[RPBE at r²SCAN's lattice] 4H-SiC (P63mc), S replacing Si, 4H polytype, charge -2, C1 symmetry: mean separation of the defect's sulfur atom from 2 neighbouring carbon atoms = 1.896 Å